With DFT-r2SCAN, we obtain for orthorhombic Mn₂AsF (I2₁2₁2₁) a maximum on-site magnetic moment of 4.15 μ_B, a magnetization of 0.00 T and an E(lowest non-FM order) − E(FM) of -179 meV per magnetic atom.
Calculations on monoclinic AlCr₂Nb₃O₁₂ (P2/c) with DFT-r2SCAN yield a maximum on-site magnetic moment of 2.39 μ_B, a magnetization of 0.00 T and an E(lowest non-FM order) − E(FM) of -2 meV per magnetic atom.
With DFT-r2SCAN, we obtain for Mn3FeRh6 (Cm) a maximum on-site magnetic moment of 3.79 μ_B, a magnetization of 0.68 T, an abs((N_↑ − N_↓)/(N_↑ + N_↓)) at EF of 13 % and an E(lowest non-FM order) − E(FM) of -25 meV per magnetic atom.
With r²SCAN+U, we obtain for tetragonal Ag₂BiNi₂V₃O₁₂ (I4₁/acd) (remark: the magnetic order is undecided) a maximum on-site magnetic moment of 1.70 μ_B, a magnetization of 0.00 T and an E(lowest non-FM order) − E(FM) of -1 meV per magnetic atom.
Calculations on monoclinic CrCoGa₂ (P2₁/c) with DFT-r2SCAN yield a maximum on-site magnetic moment of 3.32 μ_B, a magnetization of 0.00 T, an abs((N_↑ − N_↓)/(N_↑ + N_↓)) at EF of 0.00 % and an E(lowest non-FM order) − E(FM) of -70 meV per magnetic atom.
With r²SCAN+U, we obtain for tetragonal CrTiTaO₆ (P4₂nm) a maximum on-site magnetic moment of 2.42 μ_B, a magnetization of 0.00 T and an E(lowest non-FM order) − E(FM) of -3 meV per magnetic atom.
With r²SCAN+U, we obtain for orthorhombic YCrGeO₅ (Pbam) a maximum on-site magnetic moment of 2.37 μ_B, a magnetization of 0.00 T and an E(lowest non-FM order) − E(FM) of -38 meV per magnetic atom.
With DFT-r2SCAN, we obtain for Ti3Mo3Si2 (R32) (remark: the magnetic order is undecided) a maximum on-site magnetic moment of 0.23 μ_B, a magnetization of 0.10 T, an abs((N_↑ − N_↓)/(N_↑ + N_↓)) at EF of 14 % and an E(lowest non-FM order) − E(FM) of 3 meV per magnetic atom.